Simulation summary

r2SCAN+rVV10 run on Sr3Al2O6 (R-3c) finished: bulk modulus = 105 GPa
r²SCAN run on Zr3CoN (Cmcm) finished: volume = 16.2 Å³/atom
LDA run on Y3GaN2 (P63/mmc) finished: shear modulus = 71 GPa, Young's modulus = 178 GPa
r²SCAN run on Mg6TiO8 (Fm-3m), neutral O-site vacancy, O-rich chemical potentials finished: formation energy = 6.99 eV
HSE06 run on PbCuF6 (P-1) finished: calculated band gap = 2.77 eV
r2SCAN+rVV10 run on SrCd2Sb2 (P-3m1) finished: magnetic moment = 0.00 μB/atom
DD-RSH-CAM with spin-orbit coupling run on chalcopyrite ZnGeP2 finished: calculated band gap = 1.89 eV [experiment: band gap 2.2 eV (chalcopyrite, 0 K, direct)]
r²SCAN run on Cu4Zn3Ga2 (P4/mmm) finished: volume = 13.4 Å³/atom
r2SCAN+rVV10 run on Sc3Pt2In3 (P-62m) finished: bulk modulus = 106 GPa
HSE06 run on AgCuCdSiS4 (I-4) finished: calculated least direct gap = 2.15 eV
BEEF-vdW, on RPBE's structures run on Pd6Au5As(123) slab (Immm) finished: adsorption energy of H by BEEF-vdW = -0.05 eV, adsorption energy of OOH by BEEF-vdW = 3.84 eV, adsorption energy of H less that of OOH by BEEF-vdW = -3.88 eV
HSE06, as a correction to r2SCAN+rVV10 run on HgAu2GeSe3S(010) slab (Cm) finished: ionisation energy by HSE06 = 5.99 eV, electron affinity by HSE06 at the most stable face = 5.08 eV
HSE06 run on CeSn3O8 (Immm) finished: volume = 12.9 Å³/atom
the study of a defect (r2SCAN, against HSE06's band edges) run on Hg3CdSe4 (Pmn21), Cl in an interstitial position finished: defect's formation energy in mid-gap, under the growth that favours it = 0.64 eV, interstitial's formation energy in mid-gap, from its element = -0.66 eV
r²SCAN run on InGe6Te8 (R-3), (0001) surface (remark: on (0001), O next to Ge, H to Te) finished: barrier to splitting adsorbed H2O in r2SCAN = 0.93 eV, barrier to splitting gaseous H2O in r2SCAN = 0.71 eV, energy of H2O's fragments side by side in r2SCAN = 0.61 eV, transition-state energy for splitting H2O in r2SCAN = 0.714 eV
r²SCAN run on ScFeC2 (P4/nmm), spin polarization neglected finished: formation energy = -0.20 eV/atom
RPBE run on ErTl7(111) slab (Fm-3m) (remark: relaxed again to a volume 13% larger than its try's) finished: adsorption energy of N by RPBE = 0.44 eV
HSE06 run on YInO3 (Pnma) finished: calculated least direct gap = 4.34 eV
HSE06 run on Ag8Hg3Ge4MoTe8S8 (P1) finished: calculated band gap = 0.00 eV
r²SCAN run on BaCaTi2O6 (Amm2), neutral O-site vacancy finished: change of the net moment by a vacancy = 1.74 μB
r²SCAN run on Mn5Al6 (Immm) finished: magnetic moment = 1.29 μB/atom
r2SCAN+rVV10 run on Sr3MoO6(10-14) slab (R-3) finished: surface energy = 1.00 J/m2
DD-r2SCANH with spin-orbit coupling run on sulvanite-type Cu3NbTe4 finished: calculated band gap = 1.50 eV
r²SCAN run on wurtzite-derived ZnSiN2, neutral Zn-site vacancy finished: change of the net moment by a vacancy = 2 μB